Formula  Space group  System  Method  Remark  Result
indium zinc oxide (amorphous, 1 In per 1 Zn)  -  In atom (bonded to 5 O; 3.62 Å from the defect) at an O vacancy holding one H (charge +1; as H on metal; the missing O was bonded to 1 In and 3 Zn; nearest metals Zn at 1.9 Å, Zn at 2.0 Å, Zn at 2.2 Å, In at 2.4 Å and Zn at 3.0 Å)  LAK on r2SCAN geometries  such values missed their lab check, which had only other elements; a learned potential made the glass  C_Q(¹¹⁵In) -311 MHz
isolated system of one neutral germanium atom and one neutral thallium atom  -  lowest potential curve found, separated-atom asymptote set to zero  scalar-relativistic MP2  not checked against measurements; lacks spin-orbit coupling, which matters here  interaction energy ΔE_int at 1.8 Å 4.613 eV; interaction energy ΔE_int at 2 Å 0.869 eV; interaction energy ΔE_int at 2.2 Å -1.002 eV; interaction energy ΔE_int at 2.4 Å -1.837 eV
pristine TiN (100) facet  -  surface N atom (bonded to 5 Ti, and to Ta of the adsorbate; 0.2 Å above the adsorbate-free surface's top heavy atom) beside intact adsorbed Ta(NMe2)5, 0.86 nm⁻² coverage  r2SCAN on r2SCAN+rVV10 geometries  -  atoms-in-molecules (AIM) charge on N in the ground state -1.91 e; Bader charge on core-ionised N, counting the hole's positive charge -1.58 e
amorphous In-Ga-Zn-O (In:Ga:Zn = 2:2:1)  -  In atom (bonded to 5 O at 2.11 to 2.18 Å), undefected host, quenched structure no. 8  HSE06 on r2SCAN geometries  such values missed their lab check, which had only other elements; a learned potential made the glass  C_Q(¹¹⁵In) -113 MHz
cubic Al  Fm-3m  pair of substitutional ruthenium (replacing aluminum) and interstitial oxygen atoms, 108-site cell, 2.23 Å separation, no common host neighbours, O with 3 Al neighbours  RPBE on rescaled r2SCAN geometries  not checked against measurements; takes r2SCAN's k-mesh correction, which is too large for this functional  E_bind (> 0 attractive, < 0 repulsive) -0.616 eV
the gas-phase dissociation SnOBr⁺ (rearranged) → SnBr + O⁺  -  -  ωB97M-V//ωB97X-D3(BJ)  not checked against measurements  0 K dissociation energy 8.87 eV
tetragonal (P42/nmc) HfO2 with Si on 6.25% of the cation sites  -  clamped to the polar phase's (111) plane at -3% biaxial strain, in its own lowest orientation, one quasi-random Hf30Si2O64 cell  r2SCAN+rVV10  not checked against measurements; the tetragonal cell is distorted, and is tetragonal only on average  orientationally averaged ε∞ 4.58
bare m-ZrO2(-111) surface  -  O atom (bonded to C, and to Zr of the surface; accepting an H bond from O) of intact adsorbed acetylacetone (enol), 0.75 nm⁻² coverage  HSE06 ΔSCF on r2SCAN+rVV10 geometries  not checked against measurements; at best metastable, as a reacted form is lower  O 1s binding energy shift relative to O bonded to C in gas-phase acetylacetone -1.31 eV
non-crystalline AlOF  -  reaction Al(OCH3)* + F* + Si(CH3)3(OCH3)(g) → Al(OCH3)2* + SiF(CH3)3(g) at a top Al atom (originally bonded to 4 F and 2 O), rebuilt surface, 1.39 nm² simulation cell  HSE06-D3(BJ)//r2SCAN+rVV10  not checked against measurements; one site of one small amorphous model  reaction energy ΔE for taking up the ligand -0.42 eV
tetragonal BaNi2As2  I4/mmm  r2SCAN structure  r2SCAN + Boltzmann transport with a constant mean free path  not checked against measurements  Δρ⊥/ρ0 (orbital, averaged over three axes, Bλ = 100 T·nm) 1.1 %; Δρ⊥/ρ0 (orbital, averaged over three axes, Bλ = 1000 T·nm) 37 %; relative resistivity change from orbital motion in a longitudinal magnetic field, averaged over three axes at Bℓ = 100 T nm 0.25 %; relative resistivity change from orbital motion in a longitudinal magnetic field, averaged over three axes at Bℓ = 1000 T nm 9.2 %
cubic Zr3Al  Pm-3m  chlorine displaced off-center from the zirconium lattice site  PBEsol + defect scattering theory  not checked against measurements  Δρ0/c in the dilute limit 39.1 μΩ cm per at.%
2×1-reconstructed Si(001), otherwise H-terminated  -  reaction SiH3* → SiH* + H2(g) (elimination from an adsorbed fragment; the group's H leaves with one of its own H atoms) at the two atoms of one dimer (Si-SiH3 and Si-H), 2.36 nm² supercell  ωB97M-V//r2SCAN+rVV10 with a CCSD(T) cluster correction  not checked against measurements  barrier height 2.19 eV; reverse barrier from the adsorbed products 0.07 eV; overall reaction barrier, maximum energy rise from any state to a subsequent state, including product desorption 2.29 eV
low-density amorphous structure of InGaZnO4 at 5.24 grams per cubic centimetre  -  O atom (bonded to 2 In and 1 Ga; 3.60 Å from the defect) at an O vacancy holding one H (charge +1; as H on metal; the missing O was bonded to 2 In and 2 Zn; nearest metals In at 2.2 Å, Zn at 2.3 Å, Zn at 3.2 Å, In at 3.3 Å and Ga at 3.5 Å)  LAK on r2SCAN geometries  such values missed their lab check; a learned potential made the glass; includes a lasting rearrangement of the glass  oxygen-17 quadrupolar coupling C_Q 3.90 MHz
SiO2 on Si(001) (model 4)  -  Si atom (bonded to 4 O at 1.60 to 1.65 Å; 1.7 Å from the defect's centre; 8.0 Å into the amorphous SiO2 from the interface) at an O dangling bond (backed by one Si) (charge 0; spin moment 1 μB; 7.4 Å into the amorphous SiO2 from the interface) in a stack  hybrid DFT (HSE06)  one small model of the interface  net charge on Si from ground-state IAO population analysis 1.83 e
the gas-phase protolysis MoH2Cp2 + HI → MoHCp2I + H2  -  -  ωB97X-D3(BJ)  -  reacting Mo-H bond length in reactant 1 1.67 Å; Mayer bond order (MBO) of the reactive Mo–H bond in the first reactant 0.84; Hirshfeld charge of Mo in the first reactant 0.35 e; R_H–I (reacting bond in reactant 2) 1.61 Å; Mayer bond order in reactant 2 of the H–I bond involved in the reaction 0.99
Σ5 (210)[001] symmetric tilt grain boundary in CsCl-type RuAl containing interstitial H  -  solute coverage of one atom per 1.19 nm²  DFT (r2SCAN)  not checked against measurements; the host has moments that may be an artifact  change in Griffith work of interfacial separation per solute atom (Rice-Wang, negative if embrittling), solute at the energetically preferred site on either fracture surface -0.74 eV; solute-induced change in work of separation, with the solute at its most stable site on either fracture surface -0.10 J/m²; segregation energy at the free surface for the solute in its preferred site on either fracture surface, zero at an interstitial site in bulk RuAl (negative = segregates) -1.15 eV